Computed values

With r2SCAN+rVV10 shifted to the HSE06 gap, we obtain for triclinic C$_{24}$H$_{24}$MnN$_6$O$_8$S$_2$ (P$\bar{1}$, triclinic) a calculated energy difference ΔE (absorption onset minus band gap) of 0.09 eV, a direct absorption onset at α = 10 μm⁻¹ of 2.55 eV, a 589 nm absorption coefficient due to k-conserving transitions of 0.00 per μm and an ideal solar cell efficiency for a 0.5 μm thick absorber with direct absorption only of 10.8 %. With r2SCAN+rVV10 shifted to the HSE06 gap, we obtain for monoclinic CsPbCuS$_2$ (P2/c, monoclinic) a calculated energy difference ΔE (absorption onset minus band gap) of 0.78 eV, a direct absorption onset at α = 10 μm⁻¹ of 2.80 eV, a 589 nm absorption coefficient due to k-conserving transitions of 0.26 per μm and an ideal solar cell efficiency for a 0.5 μm thick absorber with direct absorption only of 11.9 %.